Computed values

cubic NbAu (Pm3̄m) was studied in MACE-MPA-0 (machine-learned potential), where its mixing energy relative to Nb and Au in the Im3̄m structure equals 111.3 meV per atom.